According to r2SCAN, an O atom (bonded to 4 Zn; 3.48 Å from the defect) at an O vacancy (charge 0; the missing O was bonded to 1 Ga and 2 Zn; nearest metals Zn at 1.5 Å, Ga at 1.6 Å, Zn at 1.8 Å, Zn at 3.4 Å and In at 3.6 Å) in amorphous In-Ga-Zn oxide (In:Ga:Zn = 1:1:4) (remark: not checked against measurements; a learned potential made the glass; with the core hole its sign may differ) has an initial-state O 1s binding-energy shift (relative to its element's mean in the defect-free film) of -0.51 eV and an initial-state O 1s binding-energy shift (relative to the same atom without the defect) of 0.08 eV. According to r2SCAN, an O atom (bonded to 1 In and 2 Ga; 2.79 Å from the defect) at an O vacancy (charge +2; the missing O was bonded to 1 In and 2 Ga; nearest metals In at 2.2 Å, Ga at 2.7 Å, Ga at 2.8 Å, In at 3.3 Å and Ga at 3.5 Å) in amorphous multicomponent oxide with In, Ga and Zn cations in a mole ratio of 1:4:1 (remark: not checked against measurements; a learned potential made the glass; without the cell's charged background, about 0.2 eV higher per unit of positive charge; with the core hole its sign may differ) has an initial-state O 1s binding-energy shift (relative to its element's mean in the defect-free film) of 0.44 eV and an initial-state O 1s binding-energy shift (relative to the same atom without the defect) of 0.40 eV. At the r2SCAN level, an O atom (bonded to 3 Ga; 2.95 Å from the defect) at an O vacancy holding two H (charge 0; as two H on metals; the missing O was bonded to 3 Ga; nearest metals Ga at 1.7 Å, Ga at 1.9 Å, Ga at 2.1 Å, Ga at 2.9 Å and Ga at 3.2 Å) in amorphous Ga2O3 (remark: not checked against measurements; a learned potential made the glass; with the core hole its sign may differ) shows an initial-state O 1s binding-energy shift (relative to its element's mean in the defect-free film) of 0.36 eV and an initial-state O 1s binding-energy shift (relative to the same atom without the defect) of 0.24 eV. According to r2SCAN, an O atom (bonded to 3 In; 3.71 Å from the defect) at interstitial H (charge -1; as a hydroxyl; nearest metals In at 2.6 Å, In at 2.7 Å, In at 2.8 Å, In at 2.9 Å and In at 3.0 Å) in amorphous In2O3 (remark: not checked against measurements; a learned potential made the glass; metals trap two of the electrons, and in HSE06 such forms are almost never as stable as charge +1; includes a lasting rearrangement of the glass; without the cell's charged background, about 0.2 eV higher per unit of positive charge; with the core hole its sign may differ) has an initial-state O 1s binding-energy shift (relative to its element's mean in the defect-free film) of -0.64 eV and an initial-state O 1s binding-energy shift (relative to the same atom without the defect) of -0.38 eV. At the r2SCAN level, an O atom (bonded to 1 In, 1 Ga and 1 Zn; 2.77 Å from the defect) at an O vacancy holding one H (charge +1; as H on metal; the missing O was bonded to 1 In, 1 Ga and 1 Zn; nearest metals Ga at 2.0 Å, Zn at 2.0 Å, In at 2.5 Å, Zn at 3.2 Å and In at 3.4 Å) in amorphous form of InGaZnO4 (remark: not checked against measurements; a learned potential made the glass; without the cell's charged background, about 0.2 eV higher per unit of positive charge; with the core hole its sign may differ) shows an initial-state O 1s binding-energy shift (relative to its element's mean in the defect-free film) of -0.51 eV and an initial-state O 1s binding-energy shift (relative to the same atom without the defect) of -0.09 eV. At the r2SCAN level, an O atom (bonded to 3 In and 1 Zn; 3.24 Å from the defect) at an O vacancy holding one H (charge -1; as H on metal; the missing O was bonded to 4 In; nearest metals In at 2.2 Å, In at 2.4 Å, In at 2.5 Å, In at 2.6 Å and In at 2.6 Å) in amorphous multicomponent oxide with In, Ga and Zn cations in a mole ratio of 10:1:1 (remark: not checked against measurements; a learned potential made the glass; it may ionize in a larger cell; metals trap two of the electrons, and in HSE06 such forms are almost never as stable as charge +1; without the cell's charged background, about 0.2 eV higher per unit of positive charge; with the core hole its sign may differ) shows an initial-state O 1s binding-energy shift (relative to its element's mean in the defect-free film) of 0.63 eV and an initial-state O 1s binding-energy shift (relative to the same atom without the defect) of 0.10 eV. At the r2SCAN level, an O atom (bonded to 3 In; 3.92 Å from the defect) at interstitial H (charge +1; as a hydroxyl; nearest metals In at 2.4 Å, Ga at 2.7 Å, In at 2.7 Å, In at 2.8 Å and In at 2.9 Å) in amorphous indium gallium oxide with an atomic In:Ga ratio of 3:1 (remark: not checked against measurements; a learned potential made the glass; without the cell's charged background, about 0.2 eV higher per unit of positive charge; with the core hole its sign may differ) shows an initial-state O 1s binding-energy shift (relative to its element's mean in the defect-free film) of -0.14 eV and an initial-state O 1s binding-energy shift (relative to the same atom without the defect) of 0.16 eV. According to r2SCAN, an O atom (bonded to 2 In, 1 Ga and 1 Zn; 3.67 Å from the defect) at interstitial H (charge +1; as a hydroxyl; nearest metals In at 2.3 Å, Ga at 2.6 Å, In at 2.6 Å, In at 2.7 Å and Ga at 2.9 Å) in amorphous multicomponent oxide with In, Ga and Zn cations in a mole ratio of 2:2:1 (remark: not checked against measurements; a learned potential made the glass; without the cell's charged background, about 0.2 eV higher per unit of positive charge; with the core hole its sign may differ) has an initial-state O 1s binding-energy shift (relative to its element's mean in the defect-free film) of 0.16 eV and an initial-state O 1s binding-energy shift (relative to the same atom without the defect) of 0.07 eV. According to r2SCAN, an O atom (bonded to 2 In and 1 Ga; 4.00 Å from the defect) at an O vacancy holding one H (charge +1; as H on metal; the missing O was bonded to 3 In and 1 Ga; nearest metals Ga at 1.9 Å, In at 2.2 Å, In at 2.5 Å, In at 2.8 Å and In at 3.2 Å) in amorphous In-Ga oxide (In:Ga = 1:1) (remark: not checked against measurements; a learned potential made the glass; without the cell's charged background, about 0.2 eV higher per unit of positive charge; with the core hole its sign may differ) has an initial-state O 1s binding-energy shift (relative to its element's mean in the defect-free film) of 0.29 eV and an initial-state O 1s binding-energy shift (relative to the same atom without the defect) of 0.07 eV. According to r2SCAN, an O atom (bonded to 1 Ga and 2 Zn; 3.77 Å from the defect) at interstitial H (charge +1; as a hydroxyl; nearest metals Zn at 2.2 Å, Zn at 2.6 Å, In at 2.6 Å, In at 2.7 Å and In at 2.8 Å) in amorphous multicomponent oxide with In, Ga and Zn cations in a mole ratio of 4:2:3 (remark: not checked against measurements; a learned potential made the glass; without the cell's charged background, about 0.2 eV higher per unit of positive charge; with the core hole its sign may differ) has an initial-state O 1s binding-energy shift (relative to its element's mean in the defect-free film) of -0.05 eV and an initial-state O 1s binding-energy shift (relative to the same atom without the defect) of 0.16 eV. According to r2SCAN, an O atom (neighbours Zn at 1.92 Å (which has 4 O), In at 2.13 Å (5 O), Ga at 2.16 Å (4 O), In at 2.21 Å (6 O); 2.45 Å from the defect) at an O vacancy (charge 0; the missing O was bonded to 2 Ga and 1 Zn; nearest metals Ga at 1.6 Å, Ga at 1.6 Å, Zn at 2.4 Å, Zn at 3.2 Å and Zn at 3.6 Å) in amorphous multicomponent oxide with In, Ga and Zn cations in a mole ratio of 1:1:2 (remark: not checked against measurements; a learned potential made the glass; with the core hole its sign may differ) has an initial-state O 1s binding-energy shift (relative to its element's mean in the defect-free film) of 0.49 eV and an initial-state O 1s binding-energy shift (relative to the same atom without the defect) of 0.52 eV. According to r2SCAN, an O atom (bonded to 2 In and 1 Ga; 3.56 Å from the defect) at an O vacancy (charge 0; the missing O was bonded to 4 In; nearest metals In at 1.7 Å, In at 2.1 Å, In at 2.2 Å, In at 2.4 Å and Ga at 3.4 Å) in amorphous multicomponent oxide with In, Ga and Zn cations in a mole ratio of 3:1:2 (remark: not checked against measurements; a learned potential made the glass; includes a lasting rearrangement of the glass; with the core hole its sign may differ) has an initial-state O 1s binding-energy shift (relative to its element's mean in the defect-free film) of -0.49 eV and an initial-state O 1s binding-energy shift (relative to the same atom without the defect) of -0.11 eV. At the r2SCAN level, an O atom (bonded to 3 In and 1 Zn; 2.74 Å from the defect) at an O vacancy holding two H (charge 0; as two H on metals; the missing O was bonded to 1 In and 3 Zn; nearest metals Zn at 2.1 Å, Zn at 2.1 Å, Zn at 2.3 Å, In at 2.3 Å and Zn at 3.2 Å) in amorphous In-Zn oxide (In:Zn = 1:3) (remark: not checked against measurements; a learned potential made the glass; with the core hole its sign may differ) shows an initial-state O 1s binding-energy shift (relative to its element's mean in the defect-free film) of -0.03 eV and an initial-state O 1s binding-energy shift (relative to the same atom without the defect) of -0.05 eV. According to r2SCAN, an O atom (bonded to 3 In and 1 Zn; 2.81 Å from the defect) at interstitial H (charge +1; as a hydroxyl; nearest metals Zn at 2.3 Å, In at 2.6 Å, Ga at 2.7 Å, In at 2.7 Å and In at 2.9 Å) in amorphous multicomponent oxide with In, Ga and Zn cations in a mole ratio of 4:1:1 (remark: not checked against measurements; a learned potential made the glass; includes a lasting rearrangement of the glass; without the cell's charged background, about 0.2 eV higher per unit of positive charge; with the core hole its sign may differ) has an initial-state O 1s binding-energy shift (relative to its element's mean in the defect-free film) of 0.29 eV and an initial-state O 1s binding-energy shift (relative to the same atom without the defect) of 0.06 eV. At the r2SCAN level, an O atom (neighbours Ga at 1.80 Å (which has 4 O), Zn at 1.96 Å (4 O), In at 2.12 Å (6 O); 3.21 Å from the defect) at interstitial H (charge -1; as H on metal; nearest metals Zn at 1.6 Å, In at 1.8 Å, In at 3.2 Å, In at 3.4 Å and Ga at 3.5 Å) in amorphous multicomponent oxide with In, Ga and Zn cations in a mole ratio of 2:1:1 (remark: not checked against measurements; a learned potential made the glass; usually not the lowest form at this charge; includes a lasting rearrangement of the glass; without the cell's charged background, about 0.2 eV higher per unit of positive charge; with the core hole its sign may differ) shows an initial-state O 1s binding-energy shift (relative to its element's mean in the defect-free film) of -0.42 eV and an initial-state O 1s binding-energy shift (relative to the same atom without the defect) of -0.58 eV. According to r2SCAN, an O atom (bonded to 1 In and 3 Zn; 3.47 Å from the defect) at interstitial H (charge -1; as a hydroxyl; nearest metals Zn at 2.5 Å, In at 2.6 Å, Ga at 2.6 Å, Zn at 2.6 Å and Zn at 2.7 Å) in amorphous In-Ga-Zn oxide (In:Ga:Zn = 2:1:2) (remark: not checked against measurements; a learned potential made the glass; it may ionize in a larger cell; metals trap two of the electrons, and in HSE06 such forms are almost never as stable as charge +1; without the cell's charged background, about 0.2 eV higher per unit of positive charge; with the core hole its sign may differ) has an initial-state O 1s binding-energy shift (relative to its element's mean in the defect-free film) of -0.37 eV and an initial-state O 1s binding-energy shift (relative to the same atom without the defect) of 0.14 eV. At the r2SCAN level, an O atom (bonded to 4 In and 1 Zn; 2.96 Å from the defect) at interstitial H (charge +1; as a hydroxyl; nearest metals In at 2.4 Å, Zn at 2.5 Å, In at 2.6 Å, Zn at 2.9 Å and In at 3.2 Å) in amorphous In-Zn oxide (In:Zn = 5:1) (remark: not checked against measurements; a learned potential made the glass; without the cell's charged background, about 0.2 eV higher per unit of positive charge; with the core hole its sign may differ) shows an initial-state O 1s binding-energy shift (relative to its element's mean in the defect-free film) of 0.02 eV and an initial-state O 1s binding-energy shift (relative to the same atom without the defect) of 0.05 eV. At the r2SCAN level, an O atom (bonded to 2 Ga and 2 Zn; to 2 Ga and 1 Zn without the defect; 2.89 Å from the defect) at an O vacancy holding one H (charge -1; as H on metal; the missing O was bonded to 3 Ga; nearest metals Ga at 1.8 Å, Ga at 2.4 Å, Ga at 2.5 Å, Ga at 2.6 Å and Zn at 3.0 Å) in amorphous gallium zinc oxide with an atomic Ga:Zn ratio of 2:1 (remark: not checked against measurements; a learned potential made the glass; metals trap two of the electrons, and in HSE06 such forms are almost never as stable as charge +1; without the cell's charged background, about 0.2 eV higher per unit of positive charge; with the core hole its sign may differ) shows an initial-state O 1s binding-energy shift (relative to its element's mean in the defect-free film) of 0.47 eV and an initial-state O 1s binding-energy shift (relative to the same atom without the defect) of 0.15 eV. According to r2SCAN, an O atom (bonded to 1 Ga and 2 Zn; 3.53 Å from the defect) at an O vacancy (charge +2; the missing O was bonded to 1 Ga and 3 Zn; nearest metals Zn at 2.1 Å, Zn at 2.2 Å, Zn at 2.3 Å, Ga at 2.4 Å and Zn at 3.5 Å) in amorphous gallium zinc oxide with an atomic Ga:Zn ratio of 1:5 (remark: not checked against measurements; a learned potential made the glass; includes a lasting rearrangement of the glass; without the cell's charged background, about 0.2 eV higher per unit of positive charge; with the core hole its sign may differ) has an initial-state O 1s binding-energy shift (relative to its element's mean in the defect-free film) of -0.39 eV and an initial-state O 1s binding-energy shift (relative to the same atom without the defect) of 0.10 eV. According to r2SCAN, an O atom (bonded to 3 In and 1 Zn; 3.91 Å from the defect) at interstitial H (charge -1; as H on metal; nearest metals In at 1.9 Å, In at 1.9 Å, Ga at 2.7 Å, Zn at 3.0 Å and Zn at 3.0 Å) in amorphous multicomponent oxide with In, Ga and Zn cations in a mole ratio of 3:1:1 (remark: not checked against measurements; a learned potential made the glass; usually not the lowest form at this charge; includes a lasting rearrangement of the glass; without the cell's charged background, about 0.2 eV higher per unit of positive charge; with the core hole its sign may differ) has an initial-state O 1s binding-energy shift (relative to its element's mean in the defect-free film) of 0.17 eV and an initial-state O 1s binding-energy shift (relative to the same atom without the defect) of -0.06 eV. According to r2SCAN, an O atom (neighbours Ga at 1.86 Å (which has 5 O), Zn at 1.93 Å (4 O), Zn at 1.95 Å (5 O); 3.22 Å from the defect) at an O vacancy (charge +2; the missing O was bonded to 1 Ga and 3 Zn; nearest metals Ga at 2.5 Å, Zn at 2.6 Å, Zn at 2.7 Å, Zn at 2.8 Å and Ga at 3.6 Å) in amorphous gallium zinc oxide with an atomic Ga:Zn ratio of 1:1 (remark: not checked against measurements; a learned potential made the glass; includes a lasting rearrangement of the glass; without the cell's charged background, about 0.2 eV higher per unit of positive charge; with the core hole its sign may differ) has an initial-state O 1s binding-energy shift (relative to its element's mean in the defect-free film) of -0.94 eV and an initial-state O 1s binding-energy shift (relative to the same atom without the defect) of -1.28 eV. At the r2SCAN level, an O atom (bonded to 2 In and 2 Ga; 2.97 Å from the defect) at an O vacancy holding two H (charge +2; as one H on metal and a hydroxyl; the missing O was bonded to 4 Ga; nearest metals Ga at 1.8 Å, Ga at 2.0 Å, Ga at 2.2 Å, Ga at 2.2 Å and Ga at 3.3 Å) in amorphous In-Ga oxide (In:Ga = 1:2) (remark: not checked against measurements; a learned potential made the glass; without the cell's charged background, about 0.2 eV higher per unit of positive charge; with the core hole its sign may differ) shows an initial-state O 1s binding-energy shift (relative to its element's mean in the defect-free film) of -0.02 eV and an initial-state O 1s binding-energy shift (relative to the same atom without the defect) of 0.10 eV. According to r2SCAN, an O atom (bonded to 1 In, 1 Ga and 2 Zn; 2.81 Å from the defect) at an O vacancy holding one H (charge -1; as H on metal; the missing O was bonded to 2 In, 1 Ga and 1 Zn; nearest metals In at 1.8 Å, In at 1.9 Å, In at 2.7 Å, In at 3.3 Å and Ga at 3.6 Å) in amorphous multicomponent oxide with In, Ga and Zn cations in a mole ratio of 5:1:3 (remark: not checked against measurements; a learned potential made the glass; it may ionize in a larger cell; metals trap two of the electrons, and in HSE06 such forms are almost never as stable as charge +1; without the cell's charged background, about 0.2 eV higher per unit of positive charge; with the core hole its sign may differ) has an initial-state O 1s binding-energy shift (relative to its element's mean in the defect-free film) of 0.39 eV and an initial-state O 1s binding-energy shift (relative to the same atom without the defect) of 0.12 eV. At the r2SCAN level, an O atom (bonded to 1 In and 3 Zn; 3.88 Å from the defect) at interstitial H (charge +1; as a hydroxyl; nearest metals Zn at 2.4 Å, Zn at 2.4 Å, Zn at 2.6 Å, Zn at 2.7 Å and Zn at 2.7 Å) in amorphous indium zinc oxide with an atomic In:Zn ratio of 1:5 (remark: not checked against measurements; a learned potential made the glass; without the cell's charged background, about 0.2 eV higher per unit of positive charge; with the core hole its sign may differ) shows an initial-state O 1s binding-energy shift (relative to its element's mean in the defect-free film) of 0.40 eV and an initial-state O 1s binding-energy shift (relative to the same atom without the defect) of 0.11 eV.